HSE06@PBE predicts that rhombohedral LaAlO3 (at p = 12 GPa) has a calculated band gap of 5.54 eV. In experiments on LaAlO3 (perovskite, R-3c) at ambient pressure, the band gap is 5.6 eV.
DFT-LDA predicts that orthorhombic Sr2PdO3 (Immm) (remark: doubtful: the gap is so narrow that the bands may be crossed or inverted) has a calculated band gap of 0.14 eV.
DFT (PBE) predicts that O3-NaScO2 (R-3m) has a calculated band gap of 4.10 eV.
r2SCAN meta-GGA gives hexagonal TiW2CN2 (P-6m2) a calculated band gap of 0.00 eV.